Calculated properties

formula, space group, case, theory, remark, surface energy per unit area [J/m2]
(110) Mg3Sc4Hf surface, "P4/mmm, tetragonal", film thickness 9.1 Å, r²SCAN+SOC, doubtful: it includes the strain energy of another functional's geometry, 1.22
CaMgAu2, R-3m, "(11-20) surface, 4.7 Å film", PET-OMAD-S (machine-learned potential), -, 0.74
(100) Ti2IrSi2 surface, "P4/mbm, tetragonal", film thickness 9.1 Å, PBEsol, -, 2.44
(101) CaNi4Sn2 surface, "I4/mcm, tetragonal", film thickness 10.9 Å, r2SCAN, -, 1.36
(001) ZnSb2 surface, "P21/c, monoclinic", film thickness 8.6 Å, vdW-DF2, doubtful: it includes the strain energy of another functional's geometry, 0.51
(100) SrPdZnGa2 surface, "I-4m2, tetragonal", film thickness 6.6 Å, HISS, doubtful: it includes the strain energy of another functional's geometry, 0.90
(110) Mg2Cr2O7 surface, "C2/m, monoclinic", film thickness 9.9 Å, r2SCAN, -, 0.60
(100) Y2AuSi2 surface, "P4/mbm, tetragonal", film thickness 10.2 Å, PBEsol, -, 1.44